Simulation summary

HfF2* dissociation to HfF* + F* on the HfN(100) surface exposing both Hf and N was studied in harmonic transition-state theory on optB88-vdW//rev-vdW-DF2 (remark: the same calculation in rev-vdW-DF2 missed its lab check on barriers), where its log10(k_f/s⁻¹) at 200 °C equals -5.5, its log10(k_f/s⁻¹) at 300 °C equals -2.3, its log10(k_f/s⁻¹) at 400 °C equals 0.0 and its log10 of the site-normalized backward rate constant in s⁻¹ at unit coverages, 300 °C equals 4.9.
the reaction CHC(O)CHC(O)O* → CC(O)CHC(O)O* + H* on Rh(100) was studied in harmonic transition-state theory on rev-vdW-DF2 (remark: this method missed its lab check on barriers), where its log10(k_f/s⁻¹) at 200 °C equals 7.5, its log10(k_f/s⁻¹) at 300 °C equals 8.6, its log10(k_f/s⁻¹) at 400 °C equals 9.3 and its log10 of the site-normalized backward rate constant in s⁻¹ at unit coverages, 300 °C equals 6.2.
Within harmonic transition-state theory on r2SCAN+rVV10//rev-vdW-DF2, the reaction Ni(iPr-amd)2* → Ni(iPr-amd)* + iPr-amd* on Al/Ni-terminated NiAl(110) (iPr-amd: N,N'-diisopropylacetamidinate) (remark: the same calculation in rev-vdW-DF2 missed its lab check on barriers) is found to have a log10(k_f/s⁻¹) at 200 °C of 12.6, a log10(k_f/s⁻¹) at 300 °C of 12.7, a log10(k_f/s⁻¹) at 400 °C of 12.7 and a log10 of the site-normalized backward rate constant in s⁻¹ at unit coverages, 300 °C of -0.1.
the breakup of surface-bound HCOOH into adsorbed HCO and OH fragments on the (110) face of molybdenum already carrying 2.7 N(CH3)2 per square nanometer (surface cell area 1.12 nm²) was studied in harmonic transition-state theory on rev-vdW-DF2 (remark: this method missed its lab check on clean surfaces' barriers), where its log10(k_f/s⁻¹) at 200 °C equals 11.7, its log10(k_f/s⁻¹) at 300 °C equals 12.0, its log10(k_f/s⁻¹) at 400 °C equals 12.2 and its log10 of the site-normalized backward rate constant in s⁻¹ at unit coverages, 300 °C equals -3.0.
the reaction CH3CH2OH* → CH3CHOH* + H* on Ru(0001) precovered with 4.9 C2H5 per nm² (1.02 nm² cell) was studied in harmonic transition-state theory on optB88-vdW//rev-vdW-DF2 (remark: the same calculation in rev-vdW-DF2 missed its lab check on clean surfaces' barriers; the layer has a lower arrangement that the search missed; the barrier may be too high, as the path starts above the reactants' lowest state; the search may have missed a lower arrangement of the layer), where its log10(k_f/s⁻¹) at 200 °C equals 1.9, its log10(k_f/s⁻¹) at 300 °C equals 3.8, its log10(k_f/s⁻¹) at 400 °C equals 5.1, its log10 of the site-normalized backward rate constant in s⁻¹ at unit coverages, 300 °C equals 6.6 and its log10(reaction probability per collision from the gas) at 300 °C, site blocking by the layer ignored equals -7.6.
SiHCl3* → SiCl3* + H* on Cl-precovered, Si-terminated Mo3Si(110) (8.9 Cl/nm²) (surface cell area 1.35 nm²) was studied in harmonic transition-state theory on optB88-vdW//rev-vdW-DF2 (remark: the same calculation in rev-vdW-DF2 missed its lab check on clean surfaces' barriers; the layer rearranges into a higher form than its reference, and a lower one may exist; DFT didn't follow the whole path; may be too fast, as any rise to the separated fragments isn't counted), where its log10(k_f/s⁻¹) at 200 °C equals -18.3, its log10(k_f/s⁻¹) at 300 °C equals -13.1, its log10(k_f/s⁻¹) at 400 °C equals -9.5 and its log10(reaction probability per collision from the gas) at 300 °C, site blocking by the layer ignored equals -26.1.
Within harmonic transition-state theory on r2SCAN+rVV10//rev-vdW-DF2, the reaction CH2CHNH2* → CHCHNH2* + H* on Ni/Si-terminated NiSi(010) (axes b < a < c) (remark: the same calculation in rev-vdW-DF2 missed its lab check on barriers) is found to have a log10(k_f/s⁻¹) at 200 °C of -3.4, a log10(k_f/s⁻¹) at 300 °C of -0.5, a log10(k_f/s⁻¹) at 400 °C of 1.6, a log10 of the site-normalized backward rate constant in s⁻¹ at unit coverages, 300 °C of 2.8 and a log10 of the reactive sticking coefficient at 300 °C of 0.0.
the reaction Ir(cod)(Cp)* + O* → Ir(cod)* + cyclo[CH(O)CHCHCHCH]* on Ir(211) precovered with 7.7 O per nm² (1.82 nm² cell, cod: 1,5-cyclooctadiene) was studied in harmonic transition-state theory on RPBE//rev-vdW-DF2 (remark: the path may rise further; the barrier may be too low, as DFT didn't follow the whole path; only an estimate, as no saddle converged; may be too fast, as any rise to the separated fragments isn't counted), where its log10 k_fwd (s⁻¹ per site, unit coverages) at 200 °C equals -0.5, its log10 k_fwd (s⁻¹ per site, unit coverages) at 300 °C equals 1.9 and its log10 k_fwd (s⁻¹ per site, unit coverages) at 400 °C equals 3.5.